ordered Sc₀.₅In₀.₅Zr₂N₃ [C2/m, no. 12] / LDA (remark: doubtful: it includes the strain energy of another functional's geometry) / heat of formation -1.79 eV/atom
CaPdH₂ [R-3m, no. 166] / PET-OMat-S (machine-learned potential) / heat of formation -0.50 eV/atom
Hf₄SiC₂As [P-6m2, no. 187] / r2SCAN / heat of formation -0.99 eV/atom
Sr₂PdPtGe₆ [Amm2, no. 38] / SevenNet-l3i5 (machine-learned potential) / heat of formation -0.58 eV/atom
Ca₄TeSBr₂ [P2/m, no. 10] / HSE06 / heat of formation -1.68 eV/atom
ordered In₀.₇₅Al₀.₂₅As₀.₅Sb₀.₂₅P₀.₂₅ [Cm, no. 8] / r²SCAN+rVV10 / heat of formation -0.34 eV/atom
Cd₂SePo [I-42d, no. 122] / PBEsol / heat of formation -0.36 eV/atom
Ag₂CuGeS₄ [I-4, no. 82] / HSE06 / heat of formation -0.26 eV/atom